Compound	Symmetry	Functional	Least pitch of two waveguides at 532 nm [nm]
Mg$_{5}$SeS$_{4}$	No. 166	MPB, on r2SCAN with the gap of HSE06	693